HSE06 on r2SCAN geometries run on a-InGaZnO (In:Ga:Zn = 1:3:6), O atom (bonded to 2 Ga and 1 Zn; 2.66 Å from the defect) at an O vacancy holding two H (charge +2; as one H on metal and a hydroxyl; the missing O was bonded to 4 Zn; nearest metals Zn at 1.8 Å, Zn at 2.1 Å, Zn at 2.7 Å, Zn at 2.9 Å and Ga at 3.5 Å) (remark: such values missed their lab check; a learned potential made the glass) finished: C_Q(¹⁷O) = 5.92 MHz